| Formula | Symmetry | Case | Theory | Remark | Result |
|---|---|---|---|---|---|
| RuGeSi | P4/nmm | - | HISS+SOC | - | average DOS within approximately ±0.2 eV of the Fermi level 0.143 states/eV per atom |
| Co3Ga2(110) surface | P4/mmm | film 4.0 angstroms in thickness | HSE06 | doubtful: the cells may be in different spin or electronic states, so their differences needn't come from the stated change | average DOS within approximately ±0.2 eV of the Fermi level 0.195 states/eV per atom; spin polarization P close to the Fermi level 16.39 %; largest single-site spin moment (m_max) 2.038 μB |
| dimagnesium silicide(100) surface | P4/nmm | film 4.1 angstroms in thickness | r2SCAN+rVV10 | - | average DOS within approximately ±0.2 eV of the Fermi level 0.097 states/eV per atom |
| Sc2NbSi2(100) surface | P4/mbm | film 13.7 angstroms in thickness | r2SCAN | - | average DOS within approximately ±0.2 eV of the Fermi level 0.929 states/eV per atom |
| CrMnIrSi | - | (110) slab, ca. 8 Å thick, outermost chromium exchanged for niobium | SOGGA | doubtful | average DOS within approximately ±0.2 eV of the Fermi level 0.759 states/eV per atom; spin polarization P close to the Fermi level 7.12 %; largest single-site spin moment (m_max) 2.821 μB |
| Nb2CN(110) surface | Cmc21 | film 4.1 angstroms in thickness | r2SCAN | - | average DOS within approximately ±0.2 eV of the Fermi level 0.591 states/eV per atom |
| Rb2NaNiF6 | Fm-3m | - | r2SCAN | doubtful: the run may have ended in a false, metastable or unconverged electronic or spin state | average DOS within approximately ±0.2 eV of the Fermi level 0.899 states/eV per atom; spin polarization P close to the Fermi level -76.33 %; largest single-site spin moment (m_max) 2.182 μB |
| YNi2Zn | Pmma | - | LDA | - | average DOS within approximately ±0.2 eV of the Fermi level 0.707 states/eV per atom |